Computed values

| Compound | Space group | Functional | Cell volume per atom [Å³ per atom] |
|---|---|---|---|
| Pd<sub>2</sub>PtH<sub>2</sub> | Cc | r2SCAN meta-GGA | 10.5 |
| LaAlBr | P-3m1 | r2SCAN+rVV10 | 30.3 |
| GeSiH | P-3m1 | r2SCAN+rVV10 | 17.5 |
| Na<sub>2</sub>HfH<sub>6</sub> | P-62m | r2SCAN meta-GGA | 12.7 |